Calculated properties

## CaLa2SnO6 in R-3
PBEsol results
mean electron effective mass: 0.55 electron masses